Calculated properties

| formula | case | functional | remark | EA [eV] |
|---|---|---|---|---|
| Bi2Te3 | two-dimensional structure | hybrid DFT (HSE06) | - | 4.23 |
| CrPCl | two-dimensional structure | hybrid DFT (HSE06) | doubtful | 5.27 |
| InGaS2 | two-dimensional structure | PBE+D3(BJ) | doubtful | 4.21 |
| InS | two-dimensional structure, parallel-stacked bilayer, S on top of S | PBE+D3(BJ) | - | 4.64 |